First-principles data

(0001) surface of AlN with three fluorine atoms for every four outermost aluminum atoms, surface Al atom (bonded to F and 3 N; 1.7 Å below the adsorbate-free surface's top heavy atom) beside intact adsorbed acetic acid, coverage 1.00 × 10¹⁴ cm⁻² by PBEsol ΔSCF on r2SCAN+rVV10 geometries (remark: its lab check passed, but had no case like this; the slab has an unscreened polarization field; the slab's own field lowers the top's lines by roughly 0.55 eV against the substrate's; its calibration, in a metal, may not carry over; a bond of the surface opens) → Al 2p3/2 core-level binding energy (CLBE, from the surface's pre-adsorption vacuum level, aligned to one measured peak) 79.57 eV
α-Al2O3 with a hydroxylated (0001) facet carrying terminal OH at 5.1 nm⁻² and bridged OH at 5.1 nm⁻², surface Al atom (bonded to 4 O, and to Br of the adsorbate; 1.6 Å below the adsorbate-free surface's top heavy atom) beside reacted HBr (split into Br (on Al) and H (on O)), coverage 0.73 × 10¹⁴ cm⁻² by r2SCAN ΔSCF on r2SCAN+rVV10 geometries (remark: its lab check passed, but had no case like this; its calibration, in a metal, may not carry over; other products may be lower) → Al 2p3/2 core-level binding energy (CLBE, from the surface's pre-adsorption vacuum level, aligned to one measured peak) 80.34 eV